the aqueous cleavage of the In-O bond of In(OH)2(H2O)-OGa(OH)2(H2O) (a cluster model of an oxide of In, Ga, Zn or Sn, such as IGZO or ITO) by oxalic acid, 3 further explicit waters, etchant at 1 mol/L, a path on which the metal first binds the new group by ωB97M-V/SMD//B3LYP-D4 (remark: this method missed its lab check; includes the metal's uptake of water; the metal may hold too few waters; forms with a further bridge, which can be much lower, were left out) → electronic energy of the product complex relative to the separated reactants -148.3 kJ/mol
breaking of the Si-C linkage in Si(OH)<sub>2</sub>F-CH<sub>2</sub>SiH<sub>3</sub> (model of SiC or SiCO) by two HF molecules, aqueous, 3 further explicit waters, etchant at 1 mol/L, its parts already together, associative path by ωB97M-V/SMD//B3LYP-D4 (remark: this method missed its lab check) → electronic energy of the product complex relative to the separated reactants -148.2 kJ/mol
the aqueous cleavage of the Si-N bond of Si(NH2)3-NH2 (a cluster model of silicon nitride) by acid hydrolysis with H3O⁺, 2 further explicit waters, etchant at 1 mol/L, associative path by ωB97M-V/SMD//B3LYP-D4 (remark: this method missed its lab check) → electronic energy of the product complex relative to the separated reactants -220.4 kJ/mol
Si-Si bond cleavage in Si(SiH<sub>3</sub>)F<sub>2</sub>-SiH<sub>3</sub> (a cluster model of silicon) by F⁻ in aqueous solution, 2 further explicit waters, etchant at 1 mol/L, associative path by ωB97M-V/SMD//B3LYP-D4 (remark: this method missed its lab check) → electronic energy of the product complex relative to the separated reactants -200.7 kJ/mol
In-As bond breaking by HF(aq) in InAs modeled as an In(OH)<sub>2</sub>(H<sub>2</sub>O)-AsH<sub>2</sub> cluster, 1 further explicit water, etchant at 1 mol/L, a path on which the metal first binds the new group by ωB97M-V/SMD//B3LYP-D4 (remark: this method missed its lab check; includes the metal's uptake of water; the metal may hold too few waters) → electronic energy of the product complex relative to the separated reactants -15.7 kJ/mol
aqueous F⁻/NH<sub>4</sub>⁺ cleavage of the Ge–Ge bond in Ge(OH)<sub>3</sub>–GeH<sub>3</sub>, a cluster model for germanium, 3 further explicit waters, etchant at 1 mol/L, its parts already together, associative path by ωB97M-V/SMD//B3LYP-D4 (remark: this method missed its lab check) → electronic energy of the product complex relative to the separated reactants -10.3 kJ/mol
aqueous cleavage of the Si-N bond of SiCl(OH)2-NHSiH3 (a cluster model of nitride with leftover Cl) by H2F3⁻, 3 further explicit waters, etchant at 1 mol/L, associative path by ωB97M-V/SMD//B3LYP-D4 (remark: this method missed its lab check) → electronic energy of the product complex relative to the separated reactants -111.5 kJ/mol
acid hydrolysis of the Si–O bond in the low-k organosilicate cluster model Si(CH<sub>3</sub>)<sub>3</sub>-OH by aqueous H<sub>3</sub>O⁺, 3 further explicit waters, etchant at 1 mol/L, direct path with no adduct by ωB97M-V/SMD//B3LYP-D4 (remark: this method missed its lab check; a structure keeps a stray imaginary mode; probably too high, as the hydronium must stay beside the bond) → electronic energy of the product complex relative to the separated reactants -33.6 kJ/mol
the aqueous cleavage of the Si-N bond of Si(SiH3)2(NH2)-NHSiH3 (a cluster model of silicon-rich nitride) by water, 3 further explicit waters, in pure water, associative path by ωB97M-V/SMD//B3LYP-D4 (remark: this method missed its lab check) → electronic energy of the product complex relative to the separated reactants -75.0 kJ/mol
the aqueous cleavage of the Ge-Ge bond of Ge(GeH3)(OH)2-GeH3 (a cluster model of germanium) by HF2⁻, 4 further explicit waters, etchant at 1 mol/L, associative path by ωB97M-V/SMD//B3LYP-D4 (remark: this method missed its lab check) → electronic energy of the product complex relative to the separated reactants -49.0 kJ/mol